Calculated properties

At the r2SCAN+rVV10 level, antipolar o-Hf<sub>0.25</sub>Zr<sub>0.75</sub>O<sub>2</sub> (Pbca) with 12.5% Sc cation substitution compensated by 3.12% vacancies on the O sublattice (relaxed lattice parameters and positions (zero stress), one Zr<sub>21</sub>Hf<sub>7</sub>Sc<sub>4</sub>O<sub>62</sub> SQS, no configurational averaging) shows a mean net Bader charge of Sc of 2.12 e, a mean net Bader charge of Zr of 2.68 e, a mean net Bader charge of Hf of 2.72 e and a mean net Bader charge of O of -1.35 e.